Calculated properties

[r²SCAN+rVV10] Ba2CoIr (space group R3m): interband contribution to ε2 at 0.5 eV = 33, interband contribution to ε2 at 0.75 eV = 20, interband contribution to ε2 at 1 eV = 19, interband contribution to ε2 at 1.25 eV = 17, interband contribution to ε2 at 1.5 eV = 17, interband contribution to ε2 at 2 eV = 14
[DFT (r2SCAN)] Y3Ru2Ga9 (space group Immm): interband contribution to ε2 at 0.5 eV = 58, interband contribution to ε2 at 0.75 eV = 35, interband contribution to ε2 at 1 eV = 30, interband contribution to ε2 at 1.25 eV = 23, interband contribution to ε2 at 1.5 eV = 26, interband contribution to ε2 at 2 eV = 26
[r²SCAN+rVV10] Hg2TeI (space group Ima2): interband contribution to ε2 at 3 eV = 6.8, interband contribution to ε2 at 5 eV = 6.4
[DFT (r2SCAN)] NbMo2Si6 (space group C222): interband contribution to ε2 at 0.5 eV = 22, interband contribution to ε2 at 0.75 eV = 12, interband contribution to ε2 at 1 eV = 6.3, interband contribution to ε2 at 1.25 eV = 5.4, interband contribution to ε2 at 1.5 eV = 13, interband contribution to ε2 at 2 eV = 22
[DFT (r2SCAN)] Sc4Ni3Rh (space group Pmmm): interband contribution to ε2 at 3 eV = 10, interband contribution to ε2 at 5 eV = 11
[DFT (r2SCAN)] Sc6InSn (space group P4/mmm): interband contribution to ε2 at 3 eV = 8.8, interband contribution to ε2 at 5 eV = 9.1
[DFT (r2SCAN)] ZrCrAl5 (space group P4/mmm): interband contribution to ε2 at 3 eV = 15, interband contribution to ε2 at 5 eV = 12
[r²SCAN+rVV10] BiMnSe2 (space group R-3m): interband contribution to ε2 at 3 eV = 11, interband contribution to ε2 at 5 eV = 4.2
[DFT (r2SCAN)] Ni2PtSi (space group I4/mcm): interband contribution to ε2 at 0.5 eV = 59, interband contribution to ε2 at 0.75 eV = 42, interband contribution to ε2 at 1 eV = 46, interband contribution to ε2 at 1.25 eV = 44, interband contribution to ε2 at 1.5 eV = 36, interband contribution to ε2 at 2 eV = 30
[DFT (r2SCAN)] Pd2TiIn (space group P6_3/mmc): interband contribution to ε2 at 0.5 eV = 17, interband contribution to ε2 at 0.75 eV = 43, interband contribution to ε2 at 1 eV = 43, interband contribution to ε2 at 1.25 eV = 31, interband contribution to ε2 at 1.5 eV = 29, interband contribution to ε2 at 2 eV = 19
[DFT (r2SCAN)] ZrPdPtAl (space group F-43m): interband contribution to ε2 at 0.5 eV = 42, interband contribution to ε2 at 0.75 eV = 53, interband contribution to ε2 at 1 eV = 41, interband contribution to ε2 at 1.25 eV = 19, interband contribution to ε2 at 1.5 eV = 11, interband contribution to ε2 at 2 eV = 11
[r²SCAN+rVV10] BaMgSb2 (space group P4/nmm): interband contribution to ε2 at 3 eV = 10, interband contribution to ε2 at 5 eV = 8.2
[r²SCAN+rVV10] Y6NiTe5 (space group C2/m): interband contribution to ε2 at 3 eV = 7.9, interband contribution to ε2 at 5 eV = 8.8
[DFT (r2SCAN)] CrS2 (space group Fd-3m): interband contribution to ε2 at 3 eV = 12, interband contribution to ε2 at 5 eV = 8.3
[DFT (r2SCAN)] CaAg2Au (space group Cmcm): interband contribution to ε2 at 0.5 eV = 52, interband contribution to ε2 at 0.75 eV = 53, interband contribution to ε2 at 1 eV = 32, interband contribution to ε2 at 1.25 eV = 33, interband contribution to ε2 at 1.5 eV = 26, interband contribution to ε2 at 2 eV = 14
[DFT (r2SCAN)] Ca2MgAg4Al3 (space group P-4m2): interband contribution to ε2 at 0.5 eV = 77, interband contribution to ε2 at 0.75 eV = 36, interband contribution to ε2 at 1 eV = 21, interband contribution to ε2 at 1.25 eV = 25, interband contribution to ε2 at 1.5 eV = 16, interband contribution to ε2 at 2 eV = 9.2
[DFT (r2SCAN)] Mg2ZrRh4Ga (space group P4/mmm): interband contribution to ε2 at 0.5 eV = 27, interband contribution to ε2 at 0.75 eV = 32, interband contribution to ε2 at 1 eV = 28, interband contribution to ε2 at 1.25 eV = 26, interband contribution to ε2 at 1.5 eV = 23, interband contribution to ε2 at 2 eV = 20
[DFT (r2SCAN)] CaYAg6 (space group Pm-3): interband contribution to ε2 at 0.5 eV = 29, interband contribution to ε2 at 0.75 eV = 4.9, interband contribution to ε2 at 1 eV = 2.4, interband contribution to ε2 at 1.25 eV = 14, interband contribution to ε2 at 1.5 eV = 30, interband contribution to ε2 at 2 eV = 28
[DFT (r2SCAN)] LaRu2SiP (space group I4mm): interband contribution to ε2 at 0.5 eV = 18, interband contribution to ε2 at 0.75 eV = 23, interband contribution to ε2 at 1 eV = 21, interband contribution to ε2 at 1.25 eV = 13, interband contribution to ε2 at 1.5 eV = 13, interband contribution to ε2 at 2 eV = 13
[DFT (r2SCAN)] Mg6Ni2Ga (space group Immm): interband contribution to ε2 at 3 eV = 11, interband contribution to ε2 at 5 eV = 2.6
[r²SCAN+rVV10] BaCaAs (space group I4/mmm): interband contribution to ε2 at 3 eV = 11, interband contribution to ε2 at 5 eV = 6.3
[DFT (r2SCAN)] YZr2N3 (space group P-3m1): interband contribution to ε2 at 0.5 eV = 17, interband contribution to ε2 at 0.75 eV = 40, interband contribution to ε2 at 1 eV = 14, interband contribution to ε2 at 1.25 eV = 5.9, interband contribution to ε2 at 1.5 eV = 3.2, interband contribution to ε2 at 2 eV = 1.3
[DFT (r2SCAN)] Sc2Zr3NbN6 (space group C2/m): interband contribution to ε2 at 0.5 eV = 9.8, interband contribution to ε2 at 0.75 eV = 64, interband contribution to ε2 at 1 eV = 74, interband contribution to ε2 at 1.25 eV = 22, interband contribution to ε2 at 1.5 eV = 10, interband contribution to ε2 at 2 eV = 3.7
[DFT (r2SCAN)] PtGaSb (space group F-43m): interband contribution to ε2 at 0.5 eV = 37, interband contribution to ε2 at 0.75 eV = 27, interband contribution to ε2 at 1 eV = 25, interband contribution to ε2 at 1.25 eV = 20, interband contribution to ε2 at 1.5 eV = 15, interband contribution to ε2 at 2 eV = 16
[DFT (r2SCAN)] B1 zirconium nitride: interband contribution to ε2 at 0.5 eV = 1.3, interband contribution to ε2 at 0.75 eV = 0.62, interband contribution to ε2 at 1 eV = 0.41, interband contribution to ε2 at 1.25 eV = 0.30, interband contribution to ε2 at 1.5 eV = 0.23, interband contribution to ε2 at 2 eV = 0.31
[DFT (r2SCAN)] Nd3Pt2 (space group R-3): interband contribution to ε2 at 3 eV = 8.6, interband contribution to ε2 at 5 eV = 7.6
[DFT (r2SCAN)] Ba2Hg3Pd7O14 (space group C2/m): interband contribution to ε2 at 0.5 eV = 0.99, interband contribution to ε2 at 0.75 eV = 0.99, interband contribution to ε2 at 1 eV = 1.6, interband contribution to ε2 at 1.25 eV = 3.6, interband contribution to ε2 at 1.5 eV = 4.6, interband contribution to ε2 at 2 eV = 8.1
[DFT (r2SCAN)] Mg4Pd5Bi4 (space group R3m): interband contribution to ε2 at 3 eV = 16, interband contribution to ε2 at 5 eV = 6.5
[DFT (r2SCAN)] Sr2Pt3Al9 (space group Cmcm): interband contribution to ε2 at 0.5 eV = 25, interband contribution to ε2 at 0.75 eV = 18, interband contribution to ε2 at 1 eV = 6.6, interband contribution to ε2 at 1.25 eV = 5.7, interband contribution to ε2 at 1.5 eV = 13, interband contribution to ε2 at 2 eV = 24
[DFT (r2SCAN)] Mg2Zn3Ga3 (space group Pmmm): interband contribution to ε2 at 3 eV = 7.2, interband contribution to ε2 at 5 eV = 1.9
[DFT (r2SCAN)] Mg2Pd7Sb2 (space group Imm2): interband contribution to ε2 at 0.5 eV = 65, interband contribution to ε2 at 0.75 eV = 41, interband contribution to ε2 at 1 eV = 31, interband contribution to ε2 at 1.25 eV = 21, interband contribution to ε2 at 1.5 eV = 23, interband contribution to ε2 at 2 eV = 15
[DFT (r2SCAN)] Ni2GaAl4 (space group R-3m): interband contribution to ε2 at 3 eV = 20, interband contribution to ε2 at 5 eV = 7.1